| formula | space group | functional | result |
|---|---|---|---|
| BGaRh3 | P63/mmc | DFT-r2SCAN | ε2^inter(0.5 eV) 25; ε2^inter(0.75 eV) 48; ε2^inter(1 eV) 44; ε2^inter(1.25 eV) 24; ε2^inter(1.5 eV) 26; ε2^inter(2 eV) 26 |
| Pt2Ru3V3 | Pmmm | DFT-r2SCAN | ε2^inter(3 eV) 30; ε2^inter(5 eV) 7.9 |
| Sr4Ge5Si2 | P2/m | DFT-r2SCAN | ε2^inter(3 eV) 10; ε2^inter(5 eV) 6.7 |
| Al3NbPd2 | P4/mmm | DFT-r2SCAN | ε2^inter(0.5 eV) 41; ε2^inter(0.75 eV) 35; ε2^inter(1 eV) 35; ε2^inter(1.25 eV) 30; ε2^inter(1.5 eV) 23; ε2^inter(2 eV) 21 |
| RhY3Zn2 | Cmmm | DFT-r2SCAN | ε2^inter(3 eV) 10; ε2^inter(5 eV) 8.9 |
| CaCu | P63/mmc | r2SCAN+rVV10 | ε2^inter(3 eV) 3.9; ε2^inter(5 eV) 2.5 |
| AgMg6Pd2 | P-3m1 | DFT-r2SCAN | ε2^inter(0.5 eV) 58; ε2^inter(0.75 eV) 18; ε2^inter(1 eV) 10; ε2^inter(1.25 eV) 6.4; ε2^inter(1.5 eV) 6.0; ε2^inter(2 eV) 13 |
| BaPd6Sn4 | P-6m2 | DFT-r2SCAN | ε2^inter(3 eV) 9.6; ε2^inter(5 eV) 6.5 |